Computed values

| crystal | symmetry | system | method | cell volume per atom [Å^3/atom] |
|---|---|---|---|---|
| Sc4In2GaN7 | I4mm, no. 107 | +0.8% uniaxial strain parallel to [001] | r2SCAN | 12 |
| RbHfBr3 | P63/mmc | - | SevenNet-0 (machine-learned potential) | 33 |